Calculated properties

Q: What does PET-OMat-S (machine-learned potential) give for MoRuNiAl intermetallic (F$\bar{4}$3m, No. 216) (remark: doubtful: the cell is unstable against strain in DFT)?
A: The elastic tensor component C$_{11}$ is 171.3 GPa, the elastic tensor component C$_{12}$ is 226.5 GPa and the elastic tensor component C$_{44}$ is 79.81 GPa.

Q: What does DFT-LDA give for Al4TiGeO10 (Amm2)?
A: The hole effective mass m$_{h}$* harmonically averaged over directions is 1.291 m_e.